DFT results

According to rVV10, monoclinic PtSeTa$_2$Te$_5$ [Cm] has a calculated band gap of 0.00 eV.

At the GGA-PBEsol level, Ni3In2Sn3 [R-3m] shows a calculated band gap of 0.00 eV.

At the OFR2 level, orthorhombic AuTl [Pnma] shows a calculated band gap of 0.00 eV. Experiment gives AuTl (phase not stated) a band gap of 0 eV (a metal, no gap).

At the HSE level, ZnWO4 [P2/c] (-1% biaxial strain in the (010) plane) shows a calculated band gap of 4.43 eV.

At the HSEsol level, monoclinic AsIn$_3$NSb [Cm] (Cm order with 67% unlike pairs) shows a calculated band gap of 0.00 eV.

According to HISS, monoclinic Co$_3$Ni$_4$Pd [Cm] has a calculated band gap of 0.00 eV.

According to HSE, rhombohedral CKNO [R3m] has a calculated band gap of 5.76 eV.

According to HSE06+D3(BJ), C8H16N2O8S2 [P-1] has a calculated band gap of 4.76 eV.

At the HSE level, rhombohedral MgPb$_3$S$_3$Se [R3m] (+3% biaxial strain in the (0001) plane) shows a calculated band gap of 1.08 eV.

According to GGA-PBEsol, GaSiSbN4 [R3] has a calculated band gap of 1.30 eV.

According to B3PW91, NaHgSe [C2/m] (+2% uniaxial strain along [001], other dimensions held) has a calculated band gap of 2.35 eV.

According to GW (G₀W₀@r²SCAN), trigonal LaNaO$_8$SSe [P3m1] has a calculated band gap of 7.65 eV.